r2SCAN+SOC run on D022 TaAl3, Re_Al (site 1 of 2), substituted fraction x = 1/27 finished: density of states within about 0.4 eV of the Fermi level = 0.290 states/eV per atom
HSE03 run on Nb3Si2 (P4/mbm, No. 127) finished: density of states within about 0.4 eV of the Fermi level = 0.478 states/eV per atom
r2SCAN run on BaScV2O8 (P-3m1, No. 164) finished: density of states within about 0.4 eV of the Fermi level = 0.530 states/eV per atom, spin polarisation near the Fermi level = -51.84 %, largest spin moment on one atom = 0.147 μB
r2SCAN+D3(BJ)+SOC run on Mg3La4Zn (P4/mmm, No. 123), V_Mg^{0} (8-fold site), 32-site supercell finished: density of states within about 0.4 eV of the Fermi level = 1.037 states/eV per atom
vdW-DF2 run on La4InGe (P21/m, No. 11), V_La^{0} (next to 2 Ge and 1 In), 24-site supercell finished: density of states within about 0.4 eV of the Fermi level = 1.183 states/eV per atom
HSE06 run on Hf3RhCu2Al3 (P31m, No. 157), Fe_Rh, substituted fraction x = 1/6 finished: density of states within about 0.4 eV of the Fermi level = 0.476 states/eV per atom
r2SCAN+SOC run on Y2ZrZn3 (P-3m1), neutral Y vacancy, 36-atom cell finished: density of states within about 0.4 eV of the Fermi level = 0.882 states/eV per atom
HSE06 run on Ir3NiSi2 (Pmc21) finished: density of states within about 0.4 eV of the Fermi level = 0.397 states/eV per atom
PBEsol run on B2 IrAl, Pb_Ir, substituted fraction x = 1/16 finished: density of states within about 0.4 eV of the Fermi level = 0.352 states/eV per atom
vdW-DF-C09 run on BaIrNiAs2 (I-4m2), neutral Ni vacancy, 25-atom cell finished: density of states within about 0.4 eV of the Fermi level = 0.785 states/eV per atom
r2SCAN run on MgSc2Au (P4/mmm) finished: density of states within about 0.4 eV of the Fermi level = 0.581 states/eV per atom
r2SCAN+D3(BJ)-ATM+SOC run on TiMoAlN (P63mc, No. 186), W_Mo, substituted fraction x = 1/8 finished: density of states within about 0.4 eV of the Fermi level = 0.546 states/eV per atom
PBEsol run on Mn5FeGe3 (P63/mcm, No. 193), V_Ge^{0}, 36-site supercell finished: density of states within about 0.4 eV of the Fermi level = 0.927 states/eV per atom, spin polarisation near the Fermi level = 3.43 %, net spin moment of the cell = 45.29 μB, largest spin moment on one atom = 2.325 μB
r2SCAN+D3(BJ) run on Ti4W4C5 (R3m), O substituting for C (site 2 of 3), 1 in 10 finished: density of states within about 0.4 eV of the Fermi level = 0.474 states/eV per atom
LDA run on Ta2Se (P4/nmm, No. 129), Ge_Ta (13-fold site), 25% Ge doping finished: density of states within about 0.4 eV of the Fermi level = 0.497 states/eV per atom
PBEsol run on Tl2InTiCl6 (R-3), Mn substituting for Ti, 1 in 4 finished: density of states within about 0.4 eV of the Fermi level = 0.332 states/eV per atom, spin polarisation near the Fermi level = 81.15 %, net spin moment of the cell = 7 μB, largest spin moment on one atom = 4.367 μB